Ti2Ni2AlP (R3m) was studied in GGA-PBE, where its shear modulus (Hill average) equals 78.22 GPa, its Young's modulus (Hill average) equals 198.5 GPa, its elastic constant C11 equals 248.9 GPa, its elastic constant C12 equals 95.89 GPa and its elastic constant C13 equals 83.50 GPa.

ordered CdS₀.₅Te₀.₅ (R3m) was studied in GGA-PBEsol, where its shear modulus (Hill average) equals 15.04 GPa, its Young's modulus (Hill average) equals 40.91 GPa, its elastic constant C11 equals 73.17 GPa, its elastic constant C12 equals 37.08 GPa, its elastic constant C13 equals 34.52 GPa and its elastic constant C33 equals 80.20 GPa.

Ga₄Te₂SeS (P3m1) was studied in MACE-MPA-0+D3(BJ) (machine-learned potential), where its shear modulus (Hill average) equals 17.43 GPa, its Young's modulus (Hill average) equals 44.53 GPa, its elastic constant C11 equals 74.25 GPa, its elastic constant C12 equals 24.28 GPa, its elastic constant C13 equals 15.77 GPa and its elastic constant C33 equals 48.80 GPa.

HfTaNbN₃ (Cm) was studied in MACE-MPA-0 (machine-learned potential), where its shear modulus (Hill average) equals 165.4 GPa, its Young's modulus (Hill average) equals 423.4 GPa, its Poisson's ratio (Hill average) equals 0.280, its longitudinal speed of sound in a polycrystal equals 6.612 km/s, its transverse speed of sound in a polycrystal equals 3.655 km/s and its elastic Debye temperature equals 544.4 K.

InAl2As3 (P3m1) (on the lattice of InAl2Sb3) was studied in MACE-MPA-0 (machine-learned potential), where its shear modulus (Hill average) equals 20.79 GPa, its Young's modulus (Hill average) equals 44.12 GPa, its elastic constant C11 equals 45.72 GPa, its elastic constant C12 equals 3.64 GPa, its elastic constant C13 equals 1.01 GPa and its elastic constant C33 equals 47.99 GPa.

Within GGA-PBEsol, TlInI₂ (P4/mmm) is found to have a shear modulus (Hill average) of 9.55 GPa, a Young's modulus (Hill average) of 25.26 GPa, an elastic constant C11 of 38.89 GPa, an elastic constant C12 of 15.97 GPa and an elastic constant C13 of 15.98 GPa.

Within PET-MAD-S 1.6 (machine-learned potential), TaMoC₂ (C2/m) is found to have a shear modulus (Hill average) of 133.6 GPa, a Young's modulus (Hill average) of 344.0 GPa, a Poisson's ratio (Hill average) of 0.288, a longitudinal speed of sound in a polycrystal of 6.221 km/s, a transverse speed of sound in a polycrystal of 3.395 km/s and an elastic Debye temperature of 510.3 K.

GaY₂N₃ (P3m1) was studied in MACE-MPA-0 (machine-learned potential), where its shear modulus (Hill average) equals 40.36 GPa, its Young's modulus (Hill average) equals 107.3 GPa, its elastic constant C11 equals 165.3 GPa, its elastic constant C12 equals 95.65 GPa, its elastic constant C13 equals 79.48 GPa and its elastic constant C33 equals 122.9 GPa.